{"compound": "(101)-oriented alpha-cristobalite SiO2 with a silanol number of 4.9 OH/nm2 (all single silanols)", "system": "reaction La-O-H* + GaMe3 → La-O-GaMe2* + CH4 (next cycle's ligand exchange; following O-H* + LaCp3 → O-La(C5H5)2* + CpH and then O-La(C5H5)2* + H2O → O-La(C5H5)(OH)* + CpH and then O-La(C5H5)(OH)* + H2O → O-La(OH)2* + CpH; the grafted La is bonded to two O and two OH of the surface), 1.63 nm² cell", "method": "r2SCAN+rVV10", "remark": "the starting surface has a lower form", "zero-point correction to the activation barrier (from the adsorbed state) [eV]": -0.10, "zero-point correction to the transition-state energy (relative to the separated reactants) [eV]": -0.03, "zero-point correction to the adsorption energy before reaction [eV]": 0.07, "zero-point correction to the reaction energy (from the separated reactants to the separated products) [eV]": 0.05}
{"compound": "dimer-reconstructed Ge(100)-(2×1) surface with each dimer atom capped by one H", "system": "etch step (*Ge)2(*GeH)GeF + F(g) → (*Ge)(*GeH)GeF2 + *Ge• (F• breaking the Ge-Ge back bond), 1.28 nm² cell", "method": "r2SCAN+rVV10", "remark": "its electronic state is in doubt; the etchant has already bound at the start; the saddle may be that of another motion", "zero-point correction to the activation barrier (from the start of the path) [eV]": -0.02, "zero-point correction to the transition-state energy (relative to the separated reactants) [eV]": 0.03}
{"compound": "Si0.5Ge0.5(100) surface whose Si–Ge dimers bear OH on the Si end and H on the Ge end, on alternate sides of the row", "system": "etch step (*GeH)(*Si)2Si(OH) + H2O(g) → (*Si)2Si(OH)2 + *GeH2 (H2O breaking the Si-Ge dimer bond), at a site where one Si atom starts bonded to O at 1.66, Si at 2.35, Si at 2.37, Ge at 2.47 Å, 1.22 nm² cell", "method": "r2SCAN+rVV10", "remark": "one random arrangement of the alloy", "zero-point correction to the activation barrier (from the adsorbed state) [eV]": -0.02, "zero-point correction to the transition-state energy (relative to the separated reactants) [eV]": 0.07, "zero-point correction to the adsorption energy before reaction [eV]": 0.08, "zero-point correction to the reaction energy (from the separated reactants to the product) [eV]": 0.00}
{"compound": "bare (10-10)-oriented wurtzite ZnO substrate", "system": "reaction SiH3(NiPr2) → SiH3* + NiPr2* (dissociative adsorption), 1.34 nm² cell", "method": "r2SCAN+rVV10", "remark": "other bonds change too", "zero-point correction to the activation barrier (from an intermediate) [eV]": -0.04, "zero-point correction to the transition-state energy (relative to the separated reactants) [eV]": -0.02}
{"compound": "fluorinated monoclinic HfO2(-111), with 18.3 F per nm²", "system": "ligand transfer F* + SiBr4 → Br* + SiFBr3, which hands Br to a top Hf atom (originally bonded to 5 F and 3 O), 1.31 nm² cell", "method": "r2SCAN+rVV10", "remark": "the starting site has a lower form; the surface is metastable, as it has a lower form", "zero-point correction to the activation barrier (from the adsorbed state) [eV]": -0.01, "zero-point correction to the transition-state energy (relative to the separated reactants) [eV]": 0.00, "zero-point correction to the adsorption energy before reaction [eV]": 0.01}